Formula & Symmetry & Method & Result \\
\hline
monoclinic RbCN & Cc & r²SCAN & hole effective mass (harmonic mean over directions) 2.183 m₀ \\
BeZn₃SeTe₃ & Amm2 & mBEEF & electron effective mass m* 0.15 m₀ \\
CaZnO₂ & I4₁/amd & SevenNet-0 (machine-learned potential) & G_VRH 48.13 GPa; Young's modulus (Voigt–Reuss–Hill average) 127.2 GPa; elastic constant C11 165.7 GPa; elastic constant C12 62.51 GPa; elastic constant C13 98.58 GPa; elastic constant C33 271.4 GPa \\
PbHgZn₂S₄ & R3m & PBEsol+U & hole effective mass (harmonic mean over directions) 0.571 m₀ \\